## InN in F-43m, -1.6% biaxial strain in the (001) plane
DFT (PBEsol) results
energy relative to the unstrained structure: 3.621 meV/atom
mean in-plane stress σ_∥ (positive = tensile): -2.258 GPa

## TiTaMo2 in P4/mmm
DFT (PBEsol) results
remark: without LO-TO splitting
top zone-centre optical mode: 284 cm⁻¹